DFT results

| Compound | Symmetry | Case | Functional | Remark | Result |
|---|---|---|---|---|---|
| Nb2W | I4/mmm | - | PBEsol+DMFT | - | largest lasting moment of a d shell in the paramagnet 0.080 μB; largest instantaneous moment of a d shell 1.723 μB; mass enhancement of the quasiparticles 1.067 |
| rhombohedral ordered In₀.₅Ga₀.₅Se | R3m, #160 | - | rVV10 | - | shear modulus (Hill average) 15.45 GPa; Young's modulus (Hill average) 39.44 GPa; elastic constant C11 70.46 GPa; elastic constant C12 21.34 GPa; elastic constant C13 14.35 GPa; elastic constant C33 37.94 GPa |
| MgAu2F8 | C2/m | - | r²SCAN+rVV10 | - | lattice constant a 8.842 Å; lattice constant b 6.432 Å; density 6.416 g/cm³; mean distance to the nearest neighbour 1.934 Å; β of the conventional cell 102.7 ° |
| hcp Fe | P63/mmc | +0.75% biaxial strain in the (11-20) plane | PET-OMat-S (machine-learned potential) | - | energy relative to the unstrained cell 1.544 meV/atom; mean in-plane stress, positive in tension 2.900 GPa |
| trigonal K₄SeSO₆ | P3m1, #156 | (0001) biaxial strain, ε∥ = -3%, ε⊥ = 0 | DFT-PBEsol | - | energy relative to the unstrained cell 8.770 meV/atom; mean in-plane stress, positive in tension -2.757 GPa |
| WSTe | P-6m2 | - | vdW-DF3-opt2 | - | formation energy -0.44 eV/atom |
| monoclinic ordered AlP₀.₄Sb₀.₆ | C2, #5 | - | DFT (LDA) | doubtful: it includes the strain energy of another functional's geometry | formation energy -0.30 eV/atom |
| tetragonal BeSe | P4₂/mnm, #136 | - | DFT-r2SCAN | - | elastic constant C33 162.6 GPa; elastic constant C44 45.78 GPa; Poisson's ratio (Hill average) 0.278; longitudinal speed of sound in a polycrystal 5.561 km/s; transverse speed of sound in a polycrystal 3.083 km/s; elastic Debye temperature 389.7 K |
| rhombohedral ordered LuTe₀.₅S₀.₅ | R3m, #160 | - | PET-MAD-S 1.6 (machine-learned potential) | - | formation energy -1.74 eV/atom |
| orthorhombic Cs₂PbBrI₃ | Immm, #71 | - | optB88-vdW | - | volume 51.7 Å³/atom |
| monoclinic NbCdBr₄ | C2/m, #12 | - | r²SCAN+D3(BJ) | - | mean distance from the Br site to its 3 nearest neighbours 2.762 Å |
| orthorhombic Na₂PbBr₄ | Cmmm, #65 | - | DD-RSH-CAM | - | calculated band gap 5.30 eV |
| monoclinic Ta₂CuAgAl₂ | C2/m, #12 | - | DFT-PBEsol | - | volume 15.1 Å³/atom |
| Sc2IrAg | P4/mmm | - | DFT-HSE06 | - | density of states within about 0.2 eV of the Fermi level 0.469 states/eV per atom; mean Fermi velocity 5.933 10⁵ m/s; shear modulus (Hill average) 54.94 GPa; Young's modulus (Hill average) 144.6 GPa; elastic constant C11 221.8 GPa; elastic constant C12 83.87 GPa |
| orthorhombic ordered Sc₀.₇₅Al₀.₂₅N | Cmmm, #65 | under biaxial strain of -0.5% in the (001) plane | PET-OMat-S (machine-learned potential) | - | volume 10.8 Å³/atom |
| SrPt2In2 | I4/mmm | - | DFT-HSE06 | - | calculated band gap 0.00 eV |